Q: What does r2SCAN give for a neutral Ga vacancy (site 1 of 3) in Ga3Al2N2P3 (space group Cm) (30-atom cell)?
A: The net spin magnetisation per cell is 1 μ_B and the maximum spin magnetic moment on a single atom is 0.394 μ_B.

Q: What does PBEsol+DMFT give for monoclinic S4SnV (space group C2/m, no. 12)?
A: The calculated band gap is 0.00 eV.

Q: What does HSE06 give for monoclinic Ag3C6KRb2 (space group C2/m, no. 12) (remark: doubtful: it includes the strain energy of another functional's geometry)?
A: The energy relative to the composition-weighted average of KAgC2 and RbAgC2 in their P4/mmm forms is 2.374 meV atom⁻¹.

Q: What does PBEsol give for rhombohedral ordered BaSi0.25Ge1.75 (space group R3, no. 146)?
A: The E_form is -0.51 eV/atom.

Q: What does PBEsol give for K substituting for Sr in SrPdF4 (space group I4/mcm) (1 in 4)?
A: The net spin magnetisation per cell is 1 μ_B and the maximum spin magnetic moment on a single atom is 0.165 μ_B.

Task: estimate the B3PW91 result for a substitutional Zn impurity at the Mo site (Zn_Mo) in molybdic anhydride-II (space group P2_1/m, no. 11) (doped with 25% zinc).
Answer: calculated ε(lowest unoccupied) − ε(highest occupied) 1.779 eV, net spin magnetisation per cell 4 μ_B and maximum spin magnetic moment on a single atom 1.445 μ_B

Q: What does v2-sregTM give for monoclinic In9Mg2Sr3 (space group C2/m, no. 12)?
A: The electronic density of states near the Fermi level (within about 0.4 eV) is 0.401 states/eV per atom.

Task: estimate the r2SCAN result for Sn substituting for Ge in Sc5Ge2Te2 (space group Cmce) (1 in 8).
Answer: substitutional energy 0.68 eV

Q: What does WC give for hexagonal As2MoSc6 (space group P-62m, no. 189) (remark: doubtful: it includes the strain energy of another functional's geometry)?
A: The E_form is -0.71 eV/atom.

Task: estimate the HISS result for the (100) surface of tetragonal Al3V4 (space group I4/mmm, no. 139) (d_slab = 6.2 Å).
Answer: electronic density of states near the Fermi level (within about 0.2 eV) 0.451 states/eV per atom

Q: What does MS-PBEl give for the neutral Ir vacancy (Vac_Ir) (14-fold site) in cubic Al8Ir4V3 (space group Pm-3m, no. 221) (30-atom supercell, referenced to the pure elements) (remark: doubtful: it includes the strain energy of another functional's geometry)?
A: The defect formation energy is 4.31 eV.

Q: What does r2SCAN give for an atomically thin sheet of monoclinic ordered Hf0.5Ti0.5Se1.25Te0.75 (space group Pm, no. 6) (2L)?
A: The work function is 5.11 eV.

Q: What does r2SCAN give for the (100) surface of Fe2Pd3Ni (space group C2/m) (15.8 Å film)?
A: The surface formation energy is 1.84 J/m².

Task: estimate the r²SCAN+D4 result for the (010) surface of monoclinic BiLuO4 (space group C2/c, no. 15) (d_slab = 5.5 Å).
Answer: IP 7.20 eV

Task: estimate the LDA result for Zn3Ga2Sn3N8 (space group P-4).
Answer: E_form -0.37 eV/atom

Task: estimate the optPBE-vdW result for the neutral Pb vacancy (V_Pb) (site 1 of 3) in orthorhombic Pb3SSe3Sn (space group Pmm2, no. 25) (supercell size: 32 atoms).
Answer: calculated ε(lowest unoccupied) − ε(highest occupied) 0.000 eV

Q: What does HSE06+D3 give for monoclinic BiS12Sb7 (space group Pm, no. 6)?
A: The energy relative to the composition-weighted average of Sb2S3 and Bi2S3 in their Pnma forms is 2.440 meV atom⁻¹.

Task: estimate the mBEEF result for rhombohedral ordered ZnTa0.5Nb1.5N4 (space group R-3m, no. 166).
Answer: average electron effective mass 0.17 m₀

Q: What does PBEsol give for Zn substituting for Fe in HfFe6Ge4Si2 (space group P6/mmm) (1 in 18) (remark: doubtful)?
A: The substitutional energy is 1.10 eV.

Task: estimate the r2SCAN result for the neutral Ge vacancy (V_Ge) (site 2 of 12) in monoclinic ordered Ge0.75Si0.25 (space group Cm, no. 8) (supercell size: 64 atoms).
Answer: calculated ε(lowest unoccupied) − ε(highest occupied) 0.000 eV

Task: estimate the HSE06 result for the (101) surface of tetragonal Cu4La3O2P4 (space group I4/mmm, no. 139) (d_slab = 3.9 Å).
Answer: calculated band gap 0.00 eV

Task: estimate the r2SCAN result for tetragonal AgAu2Mg2Sc2Zn (space group P-4m2, no. 115).
Answer: unit cell dimension a 4.694 Å and c lattice constant 6.613 Å

Task: estimate the r²SCAN+D3(BJ) result for a substitutional P impurity at the Se site (P_Se) (site 1 of 4) in trigonal In3SSe2 (space group P3m1, no. 156) (on 1 of 12 sublattice sites).
Answer: net spin magnetisation per cell 1 μ_B and maximum spin magnetic moment on a single atom 0.272 μ_B

Task: estimate the TASK result for the (10-11) surface of hexagonal lanthanum sesquioxide (space group P-3m1, no. 164) (d_slab = 8.9 Å).
Answer: IP 1.80 eV